Calculated properties

amorphous SiO₂ (low density), one CH4 molecule, guest in the most stable position of one cell, its centre 3.25 Å from the nearest atom of the empty glass, nearest guest–host pair H–O at 2.67 Å | PBE0-D3(BJ) on r2SCAN+rVV10 geometries (remark: not checked against measurements; the glass is a bond-switching model) | solution energy (relative to the free gas, negative if bound) -0.30 eV
an extra Cu atom in amorphous Al2SiO5, charge +1, Fermi level at mid-gap, mean over cells' lowest sites | r2SCAN+rVV10 on r2SCAN geometries (remark: not checked against measurements; a learned potential made the glass) | solution energy relative to bulk Cu 1.11 eV | E_sol (ref. free Cu atom) -3.03 eV
purple gold (AuAl₂) [Fm3̄m, cubic], interstitial N atom, ground-state site, N source: NH₃, by-product: H₂ | RPBE on rescaled r2SCAN geometries (remark: not checked against measurements) | dissolution energy neglecting zero-point vibrations 2.52 eV | impurity solution energy after r2SCAN zero-point correction 2.10 eV
rhodium metal (Rh) [Fm3̄m, cubic], S–vacancy complex, sulfur uptake from gaseous S₂ at a site bordered by 8 Rh, counting the cost of creating the vacancy | r2SCAN+rVV10 on rescaled r2SCAN geometries (remark: not checked against measurements) | dissolution energy neglecting zero-point vibrations 0.25 eV | impurity solution energy after r2SCAN zero-point correction 0.26 eV
Ru interstitial in a-La₂Si₂O₇, q = -1, EF = Eg/2 above the VBM, average of the lowest-energy sites of all cells | r2SCAN+rVV10 on r2SCAN geometries (remark: not checked against measurements; a learned potential made the glass) | solution energy relative to bulk Ru 4.51 eV | E_sol (ref. free Ru atom) -2.16 eV
MoN [Pnma], H trapped at a vacancy of Mo, H next to 1 N, including the vacancy's formation, H taken from H2 gas, removed Mo referred to the pure element | RPBE on rescaled r2SCAN geometries (remark: not checked against measurements; the defect's cell may have distorted, which slightly raises its energy) | dissolution energy neglecting zero-point vibrations 1.30 eV | impurity solution energy after r2SCAN zero-point correction 1.47 eV
Ti [P63/mmc], B trapped at a vacancy, B next to 12 Ti, including the vacancy's formation, B taken from B2H6 with release of H2 | r2SCAN (remark: not checked against measurements) | dissolution energy neglecting zero-point vibrations 0.98 eV | solution energy E_sol including zero-point energy 0.58 eV
dimolybdenum nitride (Mo₂N) [I4₁/amd, tetragonal], Cu-on-Mo substitution | optB86b-vdW on r2SCAN geometries (remark: not checked against measurements; the host's order may not be its lowest; the perfect host can distort, which makes this less sure; may not be converged with the cell's size) | dissolution energy of Cu with elemental bulk Cu and Mo as reference states 0.68 eV
Rh interstitial in a-W₆₄B₂₀N₁₆, relaxed from the largest voids, site-averaged | r2SCAN (remark: not checked against measurements; a learned potential made the glass) | solution energy relative to bulk Rh 0.18 eV
Al3Sc [Pm-3m], Si on Al's site | RPBE on r2SCAN geometries (remark: not checked against measurements) | dissolution energy of Si with elemental bulk Si and Al as reference states 0.35 eV
amorphous silicon oxycarbide with 9% C and no H (modelled as Si42C10O64), one N2 molecule, at one cell's lowest site, centred 3.26 Å from the nearest atom of the undisturbed glass, closest contact N to O 3.16 Å | r2SCAN+rVV10 (remark: not checked against measurements; the glass is a bond-switching model; for the intact gas, which may also react with the glass) | solution energy (relative to the free gas, negative if bound) -0.31 eV | ZPE correction to E_sol 0.02 eV
tungsten mononitride (WN) [Pm3̄m, cubic], Zn-on-W substitution | RPBE on r2SCAN geometries (remark: not checked against measurements) | dissolution energy of Zn with elemental bulk Zn and W as reference states 2.68 eV
Rh interstitial in a-Ta₅₀C₂₅N₂₅, relaxed from the largest voids, site-averaged | PBEsol on r2SCAN geometries (remark: not checked against measurements; a learned potential made the glass; the glass settled further at some sites) | solution energy relative to bulk Rh -0.27 eV
pentatitanium trisilicide (Ti₅Si₃) [P6₃/mcm, hexagonal], Al-on-Si substitution | optB86b-vdW on r2SCAN geometries (remark: not checked against measurements) | dissolution energy of Al with elemental bulk Al and Si as reference states 1.38 eV
an extra In atom in amorphous Al3O3N, charge +3, Fermi level at mid-gap, mean over cells' lowest sites | HSE06 on r2SCAN geometries (remark: not checked against measurements; a learned potential made the glass) | E_sol (ref. free In atom) -0.56 eV
Cu interstitial in a-Si₃N₄, q = +1, EF = Eg/2 above the VBM, average of the lowest-energy sites of all cells | PBEsol on r2SCAN geometries (remark: not checked against measurements; a learned potential made the glass; the guest binds to a flaw of the glass in some cells) | solution energy relative to bulk Cu 0.99 eV | E_sol (ref. free Cu atom) -3.09 eV
amorphous Si2N2O, one Kr atom, at one cell's lowest site, centred 2.52 Å from the nearest atom of the undisturbed glass, closest contact Kr to O 2.74 Å | PBE0-D3(BJ) on r2SCAN+rVV10 geometries (remark: not checked against measurements; a learned potential made the glass) | solution energy (relative to the free gas, negative if bound) 0.91 eV
extra Zn atom in low-density amorphous SiO₂, q = +2, EF = Eg/2 above the VBM, average of the lowest-energy sites of all cells | DD-PBE0 on r2SCAN geometries (remark: not checked against measurements; the glass is a bond-switching model) | E_sol (ref. free Zn atom) 0.24 eV
non-crystalline SiC hydrogenated to 42 at.% H (cell formula Si₄₀C₄₄H₆₀), one triplet O2 molecule, guest in the most stable position of one cell, its centre 2.92 Å from the nearest atom of the empty glass, nearest guest–host pair O–H at 2.63 Å | r2SCAN on r2SCAN+rVV10 geometries (remark: not checked against measurements; the glass is a bond-switching model; the search can miss sites where the gas takes an electron or reacts) | solution energy (relative to the free gas, negative if bound) -0.11 eV
La interstitial in a-SiO₂, net charge 0, mean of per-cell minimum-energy sites | DD-PBE0 on r2SCAN geometries (remark: not checked against measurements; a learned potential made the glass) | E_sol (ref. free La atom) -3.40 eV
interstitial Sr in organosilicate glass (SiCOH) with a CH3/Si ratio of 2/3, q = +1, EF = Eg/2 above the VBM, average of the lowest-energy sites of all cells | r2SCAN (remark: not checked against measurements; the glass is a bond-switching model) | solution energy relative to bulk Sr -0.37 eV | E_sol (ref. free Sr atom) -2.20 eV
TiAlN₂ [I4₁/amd, tetragonal], Pt-on-Al substitution, alloy with ordered site occupancies | RPBE on r2SCAN geometries (remark: not checked against measurements) | dissolution energy of Pt with elemental bulk Pt and Al as reference states 5.32 eV
a-C:H with 36 at.% H (modeled as C₉₆H₅₄), one Cl2 molecule, guest in the most stable position of one cell, its centre 2.29 Å from the nearest atom of the empty glass, nearest guest–host pair Cl–H at 2.06 Å | r2SCAN on r2SCAN+rVV10 geometries (remark: not checked against measurements; the glass is a bond-switching model; for the intact gas, which may also react with the glass) | solution energy (relative to the free gas, negative if bound) 1.18 eV
an extra In atom in organosilicate glass (SiCOH) with two methyl groups to three Si, charge +1, Fermi level at mid-gap, mean over cells' lowest sites | PBEsol on r2SCAN geometries (remark: not checked against measurements; the glass is a bond-switching model) | solution energy relative to bulk In 0.97 eV | E_sol (ref. free In atom) -1.75 eV